Computed values

| Crystal | Symmetry | System | Method | Remark | Result |
|---|---|---|---|---|---|
| TiWN2 | R-3m | at 6 GPa | PBEsol | - | atomic volume 9.5 A^3/atom |
| In2AlAs3 | Imm2 | on the lattice of In2GaAs3 | PBEsol | - | wavenumber of the lowest-lying optical phonon at the Brillouin zone centre (negative if imaginary) 52.75 1/cm |
| ordered Ge0.5Si0.5O2 | P2_1 | - | PBE | - | atomic volume 15.5 A^3/atom |
| WNb3Te8 | Imm2 | - | PET-OMat-S (machine-learned potential) | doubtful: it includes the strain energy of another functional's geometry | E_form -0.35 eV atom⁻¹ |
| KYTi2O6 | Amm2 | - | LAK | - | calculated bandgap energy 2.55 eV |
| LaAgO2 | P6_3/mmc | pressure: 20 GPa | LDA | - | calculated bandgap energy 2.76 eV |
| AuCu2 | P-3m1 | under uniaxial strain of -1% in the [0001] direction | revPBE | - | wavenumber of the lowest-lying optical phonon at the Brillouin zone centre (negative if imaginary) 62.94 1/cm |
| WCrTe4 | P-6m2 | - | rev-vdW-DF2 | - | magnetic moment 0.33 μB per atom |